DFT (r2SCAN) gives the V_Al–Fe_Al center in theta-Al2O3 (in the lowest form on its migration path) (remark: a rival form or path lies close; the supercell may bias an open shell's anisotropy; not checked against measurements) a P_min (q = -3, E_F at VBM), lowest principal value of the elastic dipole tensor P_ij (P > 0 for expansion) of -5.1 eV, an intermediate principal value of the elastic dipole tensor (positive = expansive) for charge state -3, Fermi level at the VBM of 11.1 eV and a maximum principal elastic dipole, charge -3, E_F − E_VBM = 0 (positive for expansion) of 16.2 eV.

DD-r2SCAN gives As on N's site next to P on N's site in wurtzite GaN in P63mc (in its lowest form at each charge) (remark: not checked against measurements) a minimum principal component of the elastic dipole tensor for q = 0 (positive = expansive) of 39.3 eV, an intermediate principal elastic dipole component, charge 0 (sign convention: positive = expansive) of 40.3 eV and a P_1 in the 0 charge state (elastic dipole principal values ordered P_1 ≥ P_2 ≥ P_3, positive for dilatation of the crystal) of 42.7 eV.